Simulation summary

Calculations on an O atom (bonded to 3 In and 1 Zn; 2.89 Å from the defect) at interstitial H (charge -1; as a hydroxyl; nearest metals Zn at 2.4 Å, In at 2.6 Å, In at 2.7 Å, Ga at 2.9 Å and Zn at 2.9 Å) in amorphous In-Ga-Zn oxide (In:Ga:Zn = 1:1:2) with HSE06 on r2SCAN geometries (remark: such values missed their lab check; a learned potential made the glass; it may ionize in a larger cell; metals trap two of the electrons, and in HSE06 such forms are almost never as stable as charge +1; includes a lasting rearrangement of the glass) yield a quadrupole coupling C_Q of ¹⁷O of -2.21 MHz.
Calculations on an O atom (bonded to 4 Zn; 3.15 Å from the defect) at an O vacancy (charge +2; the missing O was bonded to 1 Ga and 2 Zn; nearest metals Zn at 2.2 Å, Zn at 2.3 Å, Ga at 2.7 Å, Ga at 3.1 Å and Zn at 3.3 Å) in non-crystalline Ga-Zn oxide of metal composition Ga:Zn = 1:5 with HSE06 on r2SCAN geometries (remark: such values missed their lab check; a learned potential made the glass; includes a lasting rearrangement of the glass) yield a quadrupole coupling C_Q of ¹⁷O of -2.14 MHz.
With LAK on r2SCAN geometries, we obtain for an O atom (bonded to 4 Zn; 2.82 Å from the defect) at an O vacancy holding one H (charge +1; as H on metal; the missing O was bonded to 1 Ga and 3 Zn; nearest metals Ga at 1.8 Å, Zn at 2.0 Å, Zn at 2.3 Å, Zn at 3.1 Å and Ga at 3.4 Å) in non-crystalline Ga-Zn oxide of metal composition Ga:Zn = 1:2 (remark: such values missed their lab check; a learned potential made the glass; includes a lasting rearrangement of the glass) a quadrupole coupling C_Q of ¹⁷O of 1.21 MHz.
With r²SCAN, we obtain for an O atom (bonded to 3 Ga; 2.50 Å from the defect) at an O vacancy (charge +2; the missing O was bonded to 3 Ga; nearest metals Ga at 1.9 Å, Ga at 2.2 Å, Ga at 2.3 Å, Ga at 3.0 Å and Ga at 3.5 Å) in non-crystalline Ga-Zn oxide of metal composition Ga:Zn = 5:1 (remark: such values missed their lab check; a learned potential made the glass) a quadrupole coupling C_Q of ¹⁷O of 4.41 MHz and a field-gradient asymmetry η of 0.89.
With HSE06 on r2SCAN geometries, we obtain for an O atom (bonded to 4 In and 1 Zn; 3.71 Å from the defect) at interstitial H (charge -1; as a hydroxyl; nearest metals In at 2.6 Å, In at 2.8 Å, In at 2.8 Å, In at 2.8 Å and In at 3.2 Å) in non-crystalline In-Zn oxide of metal composition In:Zn = 2:1 (remark: such values missed their lab check; a learned potential made the glass; it may ionize in a larger cell; metals trap two of the electrons, and in HSE06 such forms are almost never as stable as charge +1; includes a lasting rearrangement of the glass) a quadrupole coupling C_Q of ¹⁷O of 1.82 MHz.
With r²SCAN, we obtain for an O atom (bonded to 3 Ga; 3.45 Å from the defect) at an O vacancy (charge +2; the missing O was bonded to 3 Ga; nearest metals Ga at 2.2 Å, Ga at 2.5 Å, Ga at 2.6 Å, Ga at 2.8 Å and Ga at 3.1 Å) in non-crystalline In-Ga oxide of metal composition In:Ga = 2:1 (remark: such values missed their lab check; a learned potential made the glass; the structure isn't a minimum in HSE06) a quadrupole coupling C_Q of ¹⁷O of 6.67 MHz and a field-gradient asymmetry η of 0.01.
Calculations on an O atom (bonded to 2 In and 1 Ga; 3.90 Å from the defect) at an O vacancy with one H 3.9 Å away (charge -1; as H on metal; the missing O was bonded to 2 Ga and 1 Zn; the metals nearest to the vacant site are Ga at 1.3 Å, Ga at 2.1 Å, In at 2.1 Å, Ga at 3.3 Å and Ga at 3.4 Å) in amorphous InGaZnO_x (In/Ga/Zn molar ratio 1/2/1) with LAK on r2SCAN geometries (remark: such values missed their lab check; a learned potential made the glass; metals trap two of the electrons, and in HSE06 such forms are almost never as stable as charge +1) yield a quadrupole coupling C_Q of ¹⁷O of 5.01 MHz.
With HSE06 on r2SCAN geometries, we obtain for an O atom (neighbours Ga at 1.87 Å (which has 4 O), Ga at 1.91 Å (3 O), In at 2.20 Å (6 O); 1.95 Å from the defect) at an O vacancy holding one H (charge -1; as H on metal; the missing O was bonded to 3 Ga; nearest metals Ga at 1.6 Å, Ga at 1.8 Å, Ga at 2.5 Å, Ga at 3.4 Å and Ga at 3.6 Å) in amorphous In-Ga oxide (In:Ga = 1:5) (remark: such values missed their lab check; a learned potential made the glass; metals trap two of the electrons, and in HSE06 such forms are almost never as stable as charge +1) a quadrupole coupling C_Q of ¹⁷O of 5.20 MHz and a field-gradient asymmetry η of 0.33.
Calculations on an O atom (bonded to 1 In and 2 Ga; 3.38 Å from the defect) at an O vacancy (charge 0; the missing O was bonded to 2 Ga and 1 Zn; nearest metals Ga at 1.6 Å, Zn at 1.7 Å, Ga at 2.2 Å, Ga at 2.6 Å and In at 3.3 Å) in amorphous InGaZnO_x (In/Ga/Zn molar ratio 1/4/1) with LAK on r2SCAN geometries (remark: such values missed their lab check; a learned potential made the glass) yield a quadrupole coupling C_Q of ¹⁷O of 4.46 MHz.
With HSE06 on r2SCAN geometries, we obtain for an O atom (bonded to 2 In and 1 Ga; 2.00 Å from the defect) at an O vacancy (charge 0; the missing O was bonded to 2 In and 1 Ga; nearest metals Ga at 1.4 Å, In at 2.1 Å, In at 2.5 Å, Ga at 2.9 Å and Ga at 3.3 Å) in non-crystalline In-Ga oxide of metal composition In:Ga = 1:2 (remark: such values missed their lab check; a learned potential made the glass) a quadrupole coupling C_Q of ¹⁷O of 5.72 MHz.
Calculations on an O atom (neighbours Ga at 1.82 Å (which has 4 O), Zn at 1.89 Å (3 O), Ga at 1.91 Å (4 O); 2.81 Å from the defect) at an O vacancy (charge 0; the missing O was bonded to 2 Ga and 1 Zn; nearest metals Zn at 1.4 Å, Ga at 1.7 Å, Ga at 3.0 Å, Ga at 3.1 Å and Ga at 3.4 Å) in non-crystalline Ga-Zn oxide of metal composition Ga:Zn = 1:1 with r²SCAN (remark: such values missed their lab check; a learned potential made the glass) yield a quadrupole coupling C_Q of ¹⁷O of 5.12 MHz and a field-gradient asymmetry η of 0.02.
Calculations on an O atom (bonded to 4 In; 3.61 Å from the defect) at an O vacancy holding one H (charge +1; as H on metal; the missing O was bonded to 3 In; nearest metals In at 2.1 Å, In at 2.3 Å, In at 2.5 Å, In at 3.1 Å and In at 3.2 Å) in amorphous InGaZnO_x (In/Ga/Zn molar ratio 4/1/1) with LAK on r2SCAN geometries (remark: such values missed their lab check; a learned potential made the glass) yield a quadrupole coupling C_Q of ¹⁷O of -2.06 MHz.